When triclinic CsS$_{5}$SnTa [P$\bar{1}$] is calculated with r2SCAN+rVV10, the formation energy per atom is -1.0 eV/atom.
When orthorhombic PtSiTa [Pnma] is calculated with r2SCAN meta-GGA, the formation energy per atom is -0.8 eV/atom.
We ran r2SCAN+rVV10 on triclinic B$_{3}$Cs$_{3}$Se$_{10}$ [P$\bar{1}$] and found that its formation energy per atom is -0.7 eV/atom.
We ran r2SCAN meta-GGA on monoclinic SrTiF$_{6}$·2H$_{2}$O [P2$_{1}$/c] and found that its formation energy per atom is -2.7 eV/atom.
When Mg2PtZn [Pmmn] is calculated with r2SCAN meta-GGA, the formation energy per atom is -0.6 eV/atom.
We ran r2SCAN meta-GGA on monoclinic F$_{7}$HK$_{2}$Ti [P2$_{1}$/m] and found that its formation energy per atom is -3.2 eV/atom.
When Sc8Se3S4 [C2/m] is calculated with r2SCAN meta-GGA, the formation energy per atom is -1.8 eV/atom.
When cubic PbTe$_{3}$ [Im$\bar{3}$m] is calculated with r2SCAN+rVV10, the formation energy per atom is -0.2 eV/atom.